DFT results

formula & space group & method & result \\
\hline
Mn2(CO3)(SO3) & R3 & r2SCAN+U & calculated least direct gap 4.02 eV \\
monoclinic cobalt trifluoride (CoF$_{3}$) & C2 & r2SCAN+U & magnetic moment 0.20 μB per atom \\